Simulation summary

According to DFT-r2SCAN, hexagonal BiAgSr (#187) has a crystallographic density D_x of 7.188 g/cm3, a mean nearest-neighbour (NN) spacing of 3.071 angstrom, a cell parameter a of 4.844 angstrom, a lattice constant c of 4.598 angstrom and a mean distance between the silver site and the 3 closest atoms of 2.797 angstrom.